DFT results

formula; space group; case; functional; remark; result
K5As4; P-1; -; r2SCAN+rVV10; the magnetic order is undecided; magnetic moment 0.04 μB per atom
Yb2CrO6; C2/c, No. 15; -; r²SCAN; the magnetic order is undecided; "largest atomic moment 0.91 μB; magnetisation 0.22 T; lead of parallel spins over the best other order 0.0 meV per magnetic atom"
Hf3CoIrCuInSb2; P3m1, No. 156; -; r²SCAN; -; bulk modulus 142 GPa
ZrWC2; R-3m, No. 166; -; r²SCAN; -; volume 11.5 Å³ per atom
ordered Cs0.5Na0.5CaReO5; P4/nmm, No. 129; -; r²SCAN; -; magnetic moment 0.00 μB per atom
HfGe2O6; P-31m, No. 162; -; r²SCAN; -; magnetic moment 0.00 μB per atom
Cs3BiO3; P213; element: Cs; r2SCAN, initial state alone; -; "mean initial-state estimate of the Cs 3d5/2 binding energy 722.76 eV; range of the initial-state estimates of Cs 3d5/2 over the sites 0.76 eV"
MgSc2Se4; Imma; -; r²SCAN; -; magnetic moment 0.00 μB per atom
CsKHf4Sb4ON; P4/mmm, No. 123; -; r²SCAN; -; formation energy -1.21 eV per atom
LuGaO3; P6_3cm, No. 185; neutral vacant O site; r²SCAN; -; change of the net moment by a vacancy 0.00 μB
NiPt6Zn2; Amm2; -; r²SCAN; -; volume 14.3 Å³ per atom
Dy2Mn2O7 pyrochlore; -; -; r²SCAN; -; volume 11.0 Å³ per atom
Cs2RbYH6; Fm-3m, No. 225; -; r2SCAN+U ΔSCF, scaled to measurement; -; estimated energy of Ce³⁺'s lowest 4f-5d absorption 2.10 eV
Ti7Sn3O20; Cmmm, No. 65; -; r²SCAN; -; formation energy -2.85 eV per atom
MgHf5N6; C2/m; neutral N vacancy; r²SCAN; -; change of the net moment by a vacancy 0.00 μB
SbB4As3O16; P-4, No. 81; -; r²SCAN; -; formation energy -1.80 eV per atom
KSc2Os; P4/nmm, No. 129; (0 0 1) slab; r²SCAN; -; work function 2.01 eV
CdIn2Se2S2; F-43m, No. 216; -; r²SCAN; -; magnetic moment 0.00 μB per atom
Mg13GeTe7Se7; R3; (21-31) surface; r²SCAN; -; surface energy 0.47 J/m²
kyanite-type Al2GeO5; -; -; an optimally tuned hybrid with spin-orbit coupling; -; calculated band gap 7.60 eV
Cu2SnP; R-3m; -; r²SCAN; -; bulk modulus 71 GPa
UVO5; Pbcm, No. 57; -; r2SCAN+U; -; "largest atomic moment 0.88 μB; magnetisation 0.00 T; lead of parallel spins over the best other order -11 meV per magnetic atom"
LiAl2SiB3O10; P-1, No. 2; -; r²SCAN; -; magnetic moment 0.00 μB per atom
Be3B13N15; R3m; -; r²SCAN; -; magnetic moment 0.00 μB per atom